optB88-vdW gives Zn substituting for Al (site 2 of 3) in FeAl6 in Cmcm (1 in 24) (remark: doubtful: it includes the strain energy of another functional's geometry) an energy of substitution of -0.05 eV.
DFT (PBEsol) gives platinum at the aluminum position in Ti2AlC MAX phase (site fraction 1/8) an energy of substitution of -0.11 eV.